Formula; Space group; Method; Result
triclinic Tl2PdAs4Se6S2; P-1, No. 2; r2SCAN+rVV10; shear modulus μ 11 GPa
(010)-oriented orthorhombic Bi3Rh3O11 surface; Pmn21, No. 31; DFT (r2SCAN); E_surf 0.93 J m⁻²